DFT results

Crystal; Space group; observed; Theory; ΔHf [eV atom⁻¹]
BeCl4Rb2; P21/m, no. 11; -; DFT-PBE; -1.84
6R-I2Pb; -; I2Pb (P-3m1): formation enthalpy = -41.77 kcal/mol (298 K); r2SCAN+rVV10; -0.73
CaCu2MgP2; P-3m1, no. 164; -; DFT-r2SCAN; -0.75
Al2Ge3Os3; P-4n2, no. 118; -; DFT-r2SCAN; -0.20
Br2Cs2I2Mg; Pnma, no. 62; -; r2SCAN+rVV10; -1.73
TaBN; Cmcm; -; DFT-r2SCAN; -0.59
CsHfF5; Amm2; -; PBE0; -3.68
NbPt3; P63/mmc; -; DFT-PBE; -0.65
Mn4AgAu; P4/mmm; -; DFT-r2SCAN; -0.19
BaO6TcTe; P2/c, no. 13; -; DFT-r2SCAN; -1.81
S4SiSn2; Fd-3m, no. 227; -; DFT-r2SCAN; -0.42
Na5O8V4; P-3m1, no. 164; -; DFT-r2SCAN; -2.24
RbSbF6; R-3; -; r2SCAN+rVV10; -2.83
Rb2AgAuC4; I4/mmm; -; DFT-r2SCAN; 0.23
chalcopyrite BeGeN2; -; -; DFT-r2SCAN; -0.76
Al2Ge2La3; Immm, no. 71; -; DFT-PBE; -0.71